Simulation summary

According to rev-vdW-DF2, Rh(CH2CHCH2)3* on CO-precovered Rh(211), 7.3 CO nm⁻² (1.78 nm² of surface per periodic cell) (remark: this method missed its lab check on clean surfaces; an adsorbed state may be short-lived) has an adsorption energy (negative values indicate binding) of -2.52 eV.